Within PBEsol, TiO$_{2}$ (anatase, 8 f.u.) with B on 1 of the Ti sites and F on 1 of the O sites (lowest arrangement found, stress-free, space group P1, the ideal anatase cell's axes a ≤ b) (remark: the same calculation in r2SCAN+rVV10 missed its lab check; the cell is polar, so this may be a frozen ferroelectric's response) is found to have a soft-mode frequency along a of 89 cm-1, a soft-mode frequency along b of 224 cm-1, a soft-mode frequency along c of 391 cm-1, a soft-mode share of the ionic permittivity along a of 0.12, a soft-mode share of the ionic permittivity along b of 0.16 and a soft-mode share of the ionic permittivity along c of 0.10.

rutile TiO$_{2}$ ((001) film at +2% biaxial strain, space group I-4, the ideal rutile cell's axes a ≤ b) was studied in r²SCAN+rVV10 (remark: this method missed its lab check; its symmetry isn't settled; r2SCAN+rVV10 missed a lab check of how strain shifts anatase's soft mode; undoped rutile TiO2 comes out much too soft), where its soft-mode frequency along a equals 107 cm-1, its soft-mode frequency along b equals 107 cm-1, its soft-mode frequency along c equals 126 cm-1, its soft-mode share of the ionic permittivity along a equals 0.39, its soft-mode share of the ionic permittivity along b equals 0.39 and its soft-mode share of the ionic permittivity along c equals 0.97.

Within PBEsol, rutile-structured TiO$_{2}$ with Ti-site Si substitution (1 in 16 f.u.) (stress-free, space group Fmm2, the ideal rutile cell's axes a ≤ b) (remark: the same calculation in r2SCAN+rVV10 missed its lab check; functionals disagree on whether it's polar; the cell is polar, so this may be a frozen ferroelectric's response; undoped rutile TiO2 comes out much too soft) is found to have a soft-mode frequency along a of 91 cm-1, a soft-mode frequency along b of 91 cm-1, a soft-mode frequency along c of 48 cm-1, a soft-mode share of the ionic permittivity along a of 0.27, a soft-mode share of the ionic permittivity along b of 0.27 and a soft-mode share of the ionic permittivity along c of 0.64.

Within r²SCAN+rVV10, rutile-phase TiO$_{2}$ containing 1 Ca in place of Ti and 1 vacant O site per 16 formula units (lowest arrangement found, stress-free, space group Fmm2, the ideal rutile cell's axes a ≤ b) (remark: this method missed its lab check; the rutile cell can't hold a distortion that may lower it; undoped rutile TiO2 comes out much too soft) is found to have a soft-mode frequency along a of 87 cm-1, a soft-mode frequency along b of 87 cm-1, a soft-mode frequency along c of 58 cm-1, a soft-mode share of the ionic permittivity along a of 0.24, a soft-mode share of the ionic permittivity along b of 0.24 and a soft-mode share of the ionic permittivity along c of 0.59.